formula & system & functional & remark & lower bound on the uptake rate ratio of chlorine-terminated SiGe to SiO$_2$ at 400 °C (in orders of magnitude) & lower bound on the uptake rate ratio of chlorine-terminated SiGe to SiO$_2$ at 500 °C (in orders of magnitude) & lower bound on the uptake rate ratio of chlorine-terminated SiGe to SiO$_2$ at 600 °C (in orders of magnitude) & upper limit of log10(uptake rate on Cl-terminated SiGe / uptake rate on SiO$_2$) at 400 °C & upper limit of log10(uptake rate on Cl-terminated SiGe / uptake rate on SiO$_2$) at 500 °C & upper limit of log10(uptake rate on Cl-terminated SiGe / uptake rate on SiO$_2$) at 600 °C \\
\hline
(2×1)-reconstructed Si$_{0.5}$Ge$_{0.5}$(100) with every dimer atom capped by one Cl, versus a-SiO$_2$ bearing 4.1 OH nm⁻² & initial uptake of SiCl4 with no inhibitor, precursor partial pressure 10 Pa & transition-state theory on r2SCAN+rVV10 (no better than guessing on published processes) & this method missed its lab check on sticking probabilities; first steps on ideal surfaces, not a film's selectivity; one patch of a glass that a learned potential made; the limits are for a further step that takes 1 s or no time; the reference surface relaxed to a lower form; the slab has a lower form; this approach missed its lab check on selectivity & -19.0 & -18.1 & -17.5 & -16.8 & -14.4 & -12.7 \\